Simulation summary

thorium tritelluride, ultrathin sheet
functional: DFT-HSE06
valence band maximum below the vacuum level: 6.00 eV

WGeSi (space group Cmmm), -2.4% biaxial strain in the (001) plane
functional: DFT-r2SCAN
near-Fermi-level density of states (DOS, window half-width ≈ 0.2 eV): 0.104 states/eV per atom

Ga3P2As (space group Imm2)
functional: PET-MAD-S 1.6 (machine-learned potential)
cell volume per atom: 21.1 Å³ per atom

monoclinic La<sub>2</sub>O<sub>6</sub>ScY (space group #6)
functional: B3LYP
calculated smallest direct gap: 5.330 eV

trigonal arsenic triiodide (space group #162)
functional: PBE+D3(BJ)
calculated energy band gap: 1.86 eV
experiment: AsI3 (R-3): band gap = 2.08 eV (293 K, indirect, optical absorption)

tetragonal ordered MgSe<sub>0.2</sub>Te<sub>0.8</sub> (space group #82)
functional: PET-OMat-S+D3(BJ) (machine-learned potential)
formation energy per atom: -0.89 eV/atom

rhombohedral Al<sub>2</sub>O<sub>6</sub>SrZr (space group #155), at 6 GPa
functional: DFT-PBE
unit-cell parameter a: 5.250 Å
c lattice constant: 12.72 Å
ρ<sub>calc</sub>: 5.394 g/cm³
mean NN distance: 1.952 Å
min. Zr–1NN distance: 2.069 Å
d<sub>max</sub> from Zr to its first coordination shell: 2.069 Å

TiAl3-type Pd3In (space group I4/mmm), started as I4/mmm (form 2)
functional: PET-OMAD-S (machine-learned potential)
formation energy per atom: -0.47 eV/atom